DFT results

| Compound | System | Method | Remark | E_seg relative to a substitutional site in bulk Mo (negative if bound) [eV] |
|---|---|---|---|---|
| Zr impurity in the Σ5 (001) twist GB of bcc Mo | on the most open Mo site of the GB, 1 solute/0.99 nm² | r²SCAN | this method missed its lab check | -0.63 |